Simulation summary

| compound | space group | case | method | remark | result |
|---|---|---|---|---|---|
| W4Cr5 | I4/mmm, no. 139 | (100) face, 8.9 Å thick film | HSE06 | - | D(E) averaged from about 0.2 eV below to about 0.2 eV above E_F 0.542 states/eV per atom |
| Mg2Fe3P | R-3m, no. 166 | - | r2SCAN | not the ground state | D(E) averaged from about 0.4 eV below to about 0.4 eV above E_F 0.642 states/eV per atom; spin polarization P close to the Fermi level -39.18 %; maximum spin magnetic moment on a single atom 2.274 μB |
| CaLaCuGa | F-43m, no. 216 | (110) face, 10.2 Å thick film | r²SCAN+SOC | - | D(E) averaged from about 0.2 eV below to about 0.2 eV above E_F 0.520 states/eV per atom |
| HfWC | P31m, no. 157 | neutral vacancy on the C sublattice (site 2 of 2), 27-site supercell, all Δμ = 0 relative to the elemental phases | PBEsol | - | formation energy 2.70 eV |
| SrAg2GaGe | I4mm, no. 107 | neutral interstitial Ge, 25-site supercell, all Δμ = 0 relative to the elemental phases | r²SCAN+SOC | doubtful: it includes the strain energy of another functional's geometry | formation energy 1.77 eV |
| Nb6PtAl | Pm-3 | - | HSE06 | - | D(E) averaged from about 0.4 eV below to about 0.4 eV above E_F 0.997 states/eV per atom |
| Ta2O5 (ditantalum pentoxide) | Cmmm, no. 65 | substitutional Ru impurity at the Ta site, 1 in every 8 substituted | HSE06 | - | lattice constant a 3.840 Å; unit-cell edge length b 12.91 Å; lattice constant c 3.833 Å; mean dopant-site bond length (CN = 6) 1.935 Å; volumetric strain based on volume per atom -1.139 % |
| IrCu | C2/m, no. 12 | (100) face, 4.3 Å thick film | MS-B86bl | - | D(E) averaged from about 0.2 eV below to about 0.2 eV above E_F 1.546 states/eV per atom |
| BaPdTe | P6_3/mmc, no. 194 | neutral vacancy on the Pd sublattice, supercell of 24 atoms | r2SCAN | - | average nearest-neighbor outward relaxation at the defect site -0.010 Å; maximum host-atom displacement 0.028 Å |
| Ta3Mo13 | Amm2, no. 38 | substitutional Hf impurity at the Ta site (site 1 of 2), 1 in every 6 substituted | r²SCAN+SOC | - | D(E) averaged from about 0.4 eV below to about 0.4 eV above E_F 0.491 states/eV per atom |
| CsSrCO3F | Amm2, no. 38 | substitutional La impurity at the Sr site, 1 in every 4 substituted | r2SCAN | doubtful | M_tot per cell 0.188 μB; maximum spin magnetic moment on a single atom 0.163 μB |
| scheelite-type SrZnF4 | - | (001) face, 5.8 Å thick film | HSE06 | - | EA 2.30 eV |